Simulation summary

gaseous Ir(CO)3, name: tricarbonyliridium by ωB97X-D3(BJ) → zero-point energy EZP 0.657 eV, lowest harmonic vibrational frequency 40 cm⁻¹, highest harmonic frequency ω_max 2199 cm⁻¹
reaction of adsorbed MoO(OH)Br2 with adsorbed H to give adsorbed MoOBr2 and H2O on the Si-terminated hexagonal MoSi2(10-11) surface by rev-vdW-DF2 (remark: this method missed its lab check; only an estimate, as no saddle converged) → Ea relative to separately adsorbed reactants 1.21 eV
gaseous SiHFBr, name: bromofluorosilyl radical by ωB97X-D3(BJ) → unpaired spin population on fluorine from Hirshfeld analysis 0.06, unpaired spin population on bromine from Hirshfeld analysis 0.12
Zn solute atom at the [001] symmetric tilt Σ5 (310) grain boundary in face-centred cubic Rh, Γ = 1/0.91 atoms/nm² by RPBE (remark: only its sign in r2SCAN was checked against measurements) → change in ideal work of separation per segregant atom, Rice-Wang thermodynamic model, segregant remaining at its as-fractured site (negative if embrittling) -0.19 eV